Calculated properties

Task: estimate the ωB97M-V without VV10//ωB97X-D3(BJ) result for gaseous SnF4 (name: tin tetrafluoride).
Answer: total dipole moment 0.01 D

Task: estimate the BEEF-vdW on rescaled rev-vdW-DF2 geometries result for stepped Ru(10-15) with one Ru atom at a depth of 3.9 Å replaced by Hf (remark: the same calculation in rev-vdW-DF2 missed its lab check on pure metals).
Answer: E_f(Hf_Ru) with respect to solid Hf and Ru -0.95 eV

Q: What does r2SCAN+rVV10 on rev-vdW-DF2 geometries give for an ordered monolayer of the carboxylic acid C11H5F17O2 (R-COOH → RCOO* + H*, R = 1H,1H,2H,2H-perfluorodecyl, H* on a surface anion) on bare monoclinic HfO₂(-111) substrate (2.29 molecules per nm², 1 per cell) (remark: this kind of calculation missed its lab check; such changes were mostly too negative)?
A: The WF shift vs. uncoated substrate (flat-band vacuum-level step) is -1.52 eV.

Task: estimate the PBEsol + defect scattering theory result for ruthenium in an interstitial position in Ni₂Al₃ (space group P-3m1) (remark: not checked against measurements).
Answer: isotropic average of the dilute-limit defect resistivity per at.% 12.9 μΩ cm per at.%

Q: What does r²SCAN give for the hexagonal stacking band of 4 layers on (111) in GaN (space group F-43m) (both faces together, repeated every 49 Å) (remark: not checked against measurements; a shift away from the gap comes only from the repetition)?
A: The calculated decrease in band gap is 0.062 eV, the VBM shift relative to the perfect crystal is 0.073 eV and the CBM shift relative to the perfect crystal is 0.011 eV.

Task: estimate the r2SCAN-D4//ωB97X-D3(BJ) result for the gas-phase ion-pair formation e⁻ + TaCl4(NEtMe) → TaCl4⁻ + NEtMe⁺ (rearranged) + e⁻ (remark: not checked against measurements; a ground state's spin is unsure).
Answer: thermodynamic energy threshold E_thr at 0 K 6.82 eV

Task: estimate the PBE0-D3(BJ) result for gaseous Rh(C5Me5)(CO)2.
Answer: total dipole moment 4.07 D, orbital energy of the HOMO -5.36 eV, calculated ΔE_HOMO-LUMO 4.57 eV, ZPE 629.0 kJ/mol, standard-state entropy at 298 K 560 J/(mol K) and ω of the strongest IR band (harmonic) 2123 cm⁻¹

Task: estimate the optB88-vdW//rev-vdW-DF2 result for bond scission in SiF₄* giving SiF₃* + F* on Si-terminated tetragonal MoSi₂(112) after adsorption of an additional 7.3 Si atoms nm⁻² (1.24 nm² cell) (remark: the same calculation in rev-vdW-DF2 missed its lab check on clean surfaces' barriers; the search may have missed a lower arrangement of the layer).
Answer: E_a from the adsorbed reactant 0.62 eV, E_TS − E(gas-phase reactant) 0.27 eV and change in apparent activation energy relative to the clean surface, both measured from the gas phase -0.25 eV